Simulation summary

| Crystal | Space group | System | Theory | Computed band gap [eV] | measured |
|---|---|---|---|---|---|
| α2-trititanium aluminide | - | external pressure of 1.5 GPa | GGA-PBEsol | 0.00 | Ti3Al (P63/mmc) at ambient pressure: band gap 0 eV (metallic, no gap) |
| cubic SrF2 | Fm-3m | - | GGA-PBEsol | 6.84 | - |